Computed values

TaMoIrRh (Pmmm, No. 47) by DFT (r2SCAN) → DOS within ~0.2 eV of E_F 0.743 states/eV per atom, modulus of rigidity (Hill average) 132.8 GPa, VRH Young's modulus 345.9 GPa, Poisson's ratio (Hill) 0.302, isotropic aggregate V_P 5.469 km s⁻¹, shear sound speed (polycrystalline) 2.910 km s⁻¹